With DFT-LDA, we obtain for the MgSc$_{2}$Fe(1 1 0) surface (space group #123) (11.0-Å-thick slab) (remark: doubtful: it includes the strain energy of another functional's geometry) a surface energy σ of 1.55 J m⁻².

Calculations on the (101) surface of ZrNb4Mn5 (space group P4/mmm) (9.0 Å film) with HSE12s (remark: doubtful: it includes the strain energy of another functional's geometry) yield a surface energy σ of 0.56 J m⁻².

Calculations on the (100) surface of Fe5Ga (space group C2/m) (3.4 Å film) with r²SCAN+SOC yield a surface energy σ of 2.39 J m⁻².

Calculations on the InSn(1 1 0) surface (space group #141) (6.9-Å-thick slab) with HSE (remark: doubtful: it includes the strain energy of another functional's geometry) yield a surface energy σ of 0.30 J m⁻².

With r²SCAN, we obtain for the Ti$_{6}$Ir$_{5}$(0 1 0) surface (space group #65) (6.3-Å-thick slab) a surface energy σ of 2.01 J m⁻².

Calculations on the Sn$_{3}$P$_{4}$(11-20) surface (space group #166) (4.1-Å-thick slab) with PET-MAD-S 1.6 (machine-learned potential) yield a surface energy σ of 0.43 J m⁻².

Calculations on the Mg$_{4}$PtCu(1 0 0) surface (space group #97) (12.8-Å-thick slab) with optB86b-vdW (remark: doubtful: it includes the strain energy of another functional's geometry) yield a surface energy σ of 1.25 J m⁻².

With WC, we obtain for the (010) surface of LaCoC2 (space group Cc) (13.5 Å film) (remark: doubtful: it includes the strain energy of another functional's geometry) a surface energy σ of 1.37 J m⁻².

Calculations on the YAuO$_{2}$(10-10) surface (space group #194) (6.1-Å-thick slab) with r²SCAN yield a surface energy σ of 0.79 J m⁻².

With PET-OMAD-S (machine-learned potential), we obtain for the BaZnOS(1 1 0) surface (space group #29) (10.2-Å-thick slab) a surface energy σ of 0.45 J m⁻².

With PET-OMat-S (machine-learned potential), we obtain for the YPd$_{2}$Sn$_{2}$(1 0 0) surface (space group #129) (8.8-Å-thick slab) a surface energy σ of 0.76 J m⁻².

Calculations on the ZnAl(1 1 0) surface (space group #123) (6.0-Å-thick slab) with rev-vdW-DF2 (remark: doubtful: it includes the strain energy of another functional's geometry) yield a surface energy σ of 1.01 J m⁻².

With WC, we obtain for the Y$_{3}$PdCu$_{2}$(1 1 0) surface (space group #123) (9.7-Å-thick slab) (remark: doubtful: it includes the strain energy of another functional's geometry) a surface energy σ of 1.16 J m⁻².

With r²SCAN+rVV10, we obtain for the Be$_{2}$Hf(11-20) surface (space group #191) (9.4-Å-thick slab) (remark: doubtful: it includes the strain energy of another functional's geometry) a surface energy σ of 2.93 J m⁻².

Calculations on the (100) surface of Mg3Y2Co2 (space group Cmmm) (5.6 Å film) with HSE (remark: doubtful: it includes the strain energy of another functional's geometry) yield a surface energy σ of 1.17 J m⁻².

With PET-MAD-S 1.6 (machine-learned potential), we obtain for the NaAlF$_{4}$(1 1 0) surface (space group #63) (3.5-Å-thick slab) a surface energy σ of 0.59 J m⁻².

Calculations on the KScSeTe(11-20) surface (space group #160) (8.2-Å-thick slab) with GGA-PBEsol yield a surface energy σ of 0.44 J m⁻².

With rMS-RPBEl, we obtain for the PdNi$_{4}$(1 0 0) surface (space group #12) (3.6-Å-thick slab) (remark: doubtful: it includes the strain energy of another functional's geometry) a surface energy σ of 2.01 J m⁻².

Calculations on the MgRuGa(1 1 0) surface (space group #107) (11.2-Å-thick slab) with DFT-LDA (remark: doubtful: it includes the strain energy of another functional's geometry) yield a surface energy σ of 1.71 J m⁻².

With MACE-MPA-0 (machine-learned potential), we obtain for the (100) surface of Pr2O2Te (space group I4/mmm) (5.9 Å film) a surface energy σ of 1.16 J m⁻².

Calculations on the Ti$_{2}$Se$_{3}$(10-11) surface (space group #167) (10.3-Å-thick slab) with r²SCAN+SOC (remark: doubtful: it includes the strain energy of another functional's geometry) yield a surface energy σ of 0.80 J m⁻².

With r²SCAN+SOC, we obtain for the Au$_{3}$InSb$_{2}$(1 0 0) surface (space group #139) (5.9-Å-thick slab) (remark: doubtful: it includes the strain energy of another functional's geometry) a surface energy σ of 0.65 J m⁻².

Calculations on the SrPtZn(10-10) surface (space group #189) (6.3-Å-thick slab) with GGA-PBEsol yield a surface energy σ of 0.92 J m⁻².

With PBEsol+SOC, we obtain for the Mn$_{4}$FePtNi$_{4}$(1 1 0) surface (space group #83) (4.7-Å-thick slab) a surface energy σ of 2.24 J m⁻².